First-principles data

Nb2CuTl3Se12 in P21/c was studied in r²SCAN+D3 (remark: D3 may have made this false), where its E_form equals -0.5 eV atom⁻¹.